Simulation summary

Compound  System  Functional  Remark  Transition level above valence band of GaN (+1/0) [eV]  Transition level above valence band of GaN (0/-1) [eV]
oxygen vacancy with an added nitrogen atom near the interface of SiO<sub>2</sub> deposited on the polar faces of GaN  a-SiO<sub>2</sub>/GaN(0001) Ga-face, interface 1, 0.7 Å into the a-SiO<sub>2</sub>  HSE06  one site in one model; this method missed its lab check  0.80  1.94